{"formula": "Pnnm CuSe2(101) on Pca21 PtGeSe(010)", "xc": "r2SCAN+rVV10", "minimum interfacial distance [Å]": 2.51, "dipole-induced potential shift at the interface [eV]": -0.37}
{"formula": "CuSbS2 (001) (Pnma) covered by NbSe2 (0001) (P6_3/mmc)", "xc": "r2SCAN+rVV10", "minimum interfacial distance [Å]": 3.21, "dipole-induced potential shift at the interface [eV]": 1.34}
{"formula": "P6/mmm NbAu2(11-20) on Fm-3m PbS(100)", "xc": "r2SCAN+rVV10", "minimum interfacial distance [Å]": 2.39, "dipole-induced potential shift at the interface [eV]": 0.80}
{"formula": "TeO2 (110) (P4_12_12) covered by Ta5Si3 (110) (I4/mcm)", "xc": "r2SCAN+rVV10", "minimum interfacial distance [Å]": 1.76, "dipole-induced potential shift at the interface [eV]": -0.23}
{"formula": "Pm-3m Ti3AlN(100) on Pm-3m LaAlO3(110)", "xc": "r2SCAN+rVV10", "minimum interfacial distance [Å]": 1.80, "dipole-induced potential shift at the interface [eV]": 0.94}
{"formula": "4H SiC (10-10) covered by Ag3Sn (100) (Pmmn)", "xc": "r2SCAN+rVV10", "minimum interfacial distance [Å]": 2.18, "dipole-induced potential shift at the interface [eV]": -0.76}
{"formula": "CuGaSe2 (110) (I-42d) covered by Pt3Si (10-1) (C2/m)", "xc": "r2SCAN+rVV10", "minimum interfacial distance [Å]": 2.30, "dipole-induced potential shift at the interface [eV]": 0.34}
{"formula": "Fd-3m SrPd2(111) on Cmc21 Si2N2O(100)", "xc": "r2SCAN+rVV10", "minimum interfacial distance [Å]": 2.40}